DFT results

HSE06 ΔSCF on r2SCAN+rVV10 geometries gives a Zn atom (in C2H5Zn; bonded to C, and to O of the surface) of the adsorbed product of the step ZnEt2 → ZnEt* + Et* on bare wurtzite ZnO(10-10) (coverage 0.75 per nm²) (remark: its lab check passed, but had no case like this; its calibration, in a metal, may not carry over; the product may have lower forms) a Zn 2p3/2 binding energy (referenced to the vacuum level of the adsorbate-free surface, calibrated to one measured line) of 1027.66 eV.